{"compound": "hexagonal Hf3Zr3PtSb2", "space_group": "P-62m", "method": "r²SCAN", "formation energy [eV atom⁻¹]": -0.80}
{"compound": "Cu2ZnSi2", "space_group": "C2/m", "system": "-2% biaxial strain in the (001) plane", "method": "HSEsol", "calculated band-gap energy [eV]": 0.00}